Q: What does r2SCAN+rVV10 give for a free-standing (100) film of 8 cation layers cut from anatase (I41/amd) TiO2 (at -2% biaxial strain, bare) (remark: not checked against measurements)?
A: The in-plane normal stress of the equally strained bulk along the 3.70 Å lattice vector (positive in tension) is -9.18 GPa, the transverse in-plane stress in an equally strained bulk crystal (⊥ to the cell's 3.70 Å side, tension taken as positive) is -5.29 GPa, the absolute off-diagonal in-plane stress σ_xy of the equally strained bulk crystal (x ∥ 3.70 Å lattice vector) is 0.00 GPa, the tensile (+) or compressive (−) surface stress along the cell's 3.70 Å axis is 2.73 N/m, the tension-positive surface stress at right angles to the cell's 3.70 Å side is 1.13 N/m and the magnitude of the surface shear stress along the 3.70 Å cell edge is 0.00 N/m.